r2SCAN gives ZrFe4Pd (space group F-43m) a mean Bader charge on zirconium atoms of 1.59 e, a mean Bader charge on iron atoms of -0.20 e and a mean Bader charge on palladium atoms of -0.80 e. r2SCAN+U gives cubic quadruple perovskite CaMn<sub>7</sub>O<sub>12</sub> a CIE 1976 lightness of 44, a CIELAB a* of -1, a color parameter b* of -2 and a CIELAB chroma C* of 2. r2SCAN predicts that the Ca-Cu-Al compound Ca<sub>3</sub>CuAl<sub>4</sub> (space group No. 59) has an unscreened Drude plasma frequency ħω_p of 3.10 eV, a lowest bare plasma energy over all polarisations of 0.98 eV, a lowest bulk plasmon energy of 12.00 eV, a LSPR quality factor −ε′/ε″ (λ = 633 nm) of 0.21, a solar energy absorption of an opaque layer of 42 % and a light transmittance τ<sub>v</sub> of a 10 nm layer of 27 %. r2SCAN predicts that YMgNi4 (space group F-43m) has a magnetization of 0.066 T and a spin polarization ratio at the Fermi level of -27 %. r2SCAN predicts that NaCu<sub>2</sub>AsS<sub>4</sub> (space group No. 121) has an energy above the convex hull of 41 meV per atom, a crystal binding energy relative to isolated atoms of 3.42 eV atom⁻¹ and a mass density of 3.66 g/cm^3. r2SCAN+rVV10 predicts that In2Se5 (space group C2/c) has an electron effective mass along [100] of 0.23 m₀, a b-axis electron effective mass of 0.67 m₀ and a m<sub>e</sub>* (⊥ ab) of 0.76 m₀. r2SCAN gives the Mg-Ru compound Mg<sub>4</sub>Ru (space group No. 87) an Im ε<sub>inter</sub> at ħω = 0.5 eV of 30, an Im ε<sub>inter</sub> at ħω = 0.75 eV of 43, an Im ε<sub>inter</sub> at ħω = 1 eV of 30, an Im ε<sub>inter</sub> at ħω = 1.25 eV of 22, an Im ε<sub>inter</sub> at ħω = 1.5 eV of 15 and an Im ε<sub>inter</sub> at ħω = 2 eV of 15. r2SCAN predicts that the Y-Ni-Ga compound Y<sub>3</sub>Ni<sub>2</sub>Ga<sub>4</sub> (space group No. 12) has a real part of the dielectric constant at a wavelength of 633 nm of -3.8 and an imaginary permittivity ε″ at 633 nm of 15. r2SCAN+rVV10 predicts that CsK<sub>2</sub>TaPo<sub>4</sub> (space group No. 121) has a ΔE(VB1–VB2) of 0.15 eV. r2SCAN shifted to the HSE06 gap gives Ga<sub>2</sub>S<sub>3</sub> (gallium sulfide) (space group No. 178) an ordinary refractive index at 589 nm of 2.50 and a n<sub>c</sub>(589 nm) of 2.37. r2SCAN+rVV10 predicts that Tl<sub>2</sub>LaCeSe<sub>4</sub> (thallium lanthanum cerium selenide) (space group No. 10) has an occupation n_5d per Ce atom of 1.7, an occupation n_4f per Ce atom of 1.2, a VBM-referenced center of mass of the occupied Ce 4f partial DOS of -0.23 eV, an occupation n_4p per Se atom of 4.6 and a VBM-referenced center of mass of the occupied Se 4p partial DOS of -2.69 eV. r2SCAN predicts that Ca2AgIn5 (space group I4/mmm) has an Im ε<sub>inter</sub> at ħω = 3 eV of 4.8 and an Im ε<sub>inter</sub> at ħω = 5 eV of 4.5. HSE06 gives olivine-type Mg<sub>2</sub>GeS<sub>4</sub> a calculated band gap of 3.49 eV. r2SCAN predicts that the Sr-Pt-Zn compound Sr<sub>3</sub>Pt<sub>4</sub>Zn<sub>7</sub> (space group No. 12) has a DOS at E<sub>F</sub> of 0.42 per eV per atom. r2SCAN predicts that BiCu(PO<sub>4</sub>)<sub>2</sub> (space group No. 11) has an elastic modulus c<sub>46</sub> of 6.0 GPa. r2SCAN gives Zr<sub>2</sub>AlSi<sub>3</sub> (zirconium aluminum silicide) (space group No. 38) a mean atoms-in-molecules (AIM) basin volume for Zr of 14.3 Å³, a mean atoms-in-molecules (AIM) basin volume for Al of 12.2 Å³ and a mean atoms-in-molecules (AIM) basin volume for Si of 20.6 Å³.